First-principles data

crystal	case	theory	remark	log10 of the probability of reaction per surface impingement from the gas at 300 °C
reaction Ir(Me-amd)(CO)2* → Ir(Me-amd)(CO)* + CO* on Ir(111) precovered with 7.4 Si per nm²	1.61 nm² cell, Me-amd: N,N'-dimethylacetamidinate	harmonic transition-state theory on rev-vdW-DF2	this method missed its lab check on clean surfaces' barriers; the barrier may be far too high, as the path may not begin at the reactant's lowest pose; may be too fast, as any rise to the separated fragments isn't counted	0.0